Computed values

* gas-phase dissociative electron attachment e⁻ + BiMe2 → BiMe + CH3⁻: ωB97M-V//ωB97X-D3(BJ) (remark: not checked against measurements) thermodynamic threshold energy at 0 K 1.76 eV
* CH$_{3}$ on Si-terminated t-WSi$_{2}$(112), 1.24 nm² cell: rev-vdW-DF2 (remark: the surface itself rearranges; may be far too high, as forms that rebuild the surface were set aside) WF at 10.5 per nm² 3.83 eV, average Bader charge per adsorbate at a coverage of 10.5 nm⁻² -0.67 e
* clean Si(001) (2×1) with two atomic layers of Ge on top, reaction SiH2Cl2(g) → SiHCl2* + H* (dissociative adsorption) at the two atoms of one dimer (bare Ge and bare Ge), 2.36 nm² cell: rev-vdW-DF2//r2SCAN+rVV10 (remark: r2SCAN+rVV10 missed its lab check on barriers) activation energy from the adsorbed state 0.73 eV, transition state energy with respect to the isolated reactants 0.31 eV, reverse activation energy 1.65 eV, ΔE‡_overall, largest rise from any state to a subsequent one 0.73 eV
* amorphous-phase SiO$_{2}$, reaction Si-O + HF → Si-F + H-O of one molecule with one Si-O bond, at one 1.62 Å bond picked as typical, with the attacked Si bonded to 4 O, and the leaving O to 2 Si at an angle of 128° to the bond: PBE0-D3(BJ) on r2SCAN+rVV10 geometries (remark: a learned potential made the glass) theoretical gamma-point energy gap of the simulation cell before exposure to the molecule 8.25 eV, theoretical Γ-point electronic gap of the cell in the initial state (molecule in place, not yet reacted) 8.26 eV, theoretical Γ-point band gap of the cell at the transition state 8.23 eV, theoretical product-state energy gap of the cell at the Gamma point 8.23 eV